Calculated properties

With ωB97M-V//r²SCAN+rVV10, we obtain for the reaction [C2H3O2]* + RuCp2 → C5H5* + [C2H3O2]Ru(C5H5) (RuCp2 = bis(cyclopentadienyl)ruthenium) at a full inhibitor layer of acetic acid (bound by AcOH + OH* → C2H3O2* + H2O; 3.4 per nm²), less one molecule per cell, on amorphous SiO2 with 4.1 OH per nm² (1.45 nm² cell) (remark: not checked against measurements; from a constrained structure, not a true saddle; one patch of a glass that a learned potential made; the slab has a lower form) a transition-state energy (relative to the separated reactants) of 2.58 eV and an activation barrier (from the adsorbed state) of 3.27 eV.

Calculations on the reaction [C2H3O2]* + TiCl4 → Cl* + [C2H3O2]TiCl3 at a full inhibitor layer of acetic acid (bound by AcOH + NH2* → C2H3O2* + NH3; 4.3 per nm²), less one molecule per cell, on amorphous Si3N4, surface groups: 4.3 NH2/nm² + 4.3 NH/nm² (supercell area of 1.16 nm²) with optB88-vdW//r²SCAN+rVV10 (remark: not checked against measurements; its edge-sharing tetrahedra may be unusually reactive; one patch of a glass that a learned potential made; the slab has a lower form) yield a transition-state energy (relative to the separated reactants) of 0.69 eV, an activation barrier (from the adsorbed state) of 2.09 eV, a reaction energy (from the separated reactants to the adsorbed products) of -0.54 eV and a reaction energy (from the separated reactants to the separated products) of 0.28 eV.

With rev-vdW-DF2//r²SCAN+rVV10, we obtain for the reaction Ru(EtCp)2 → C14H17Ru* + H* (by C-H scission; Ru(EtCp)2 = bis(ethylcyclopentadienyl)ruthenium) at a full inhibitor layer of acetic acid (bound by AcOH → C2H3O2* + ½ H2; 7.6 per nm²), less one molecule per cell, on Ru(0001) (clean surface) (supercell area of 1.57 nm²) (remark: not checked against measurements) a transition-state energy (relative to the separated reactants) of 0.81 eV, an activation barrier (from the adsorbed state) of 1.33 eV, a shift of the transition-state energy by the inhibitor (inhibited less uninhibited surface, each at its best site) of 2.64 eV and a reaction energy (from the separated reactants to the adsorbed products) of 0.27 eV.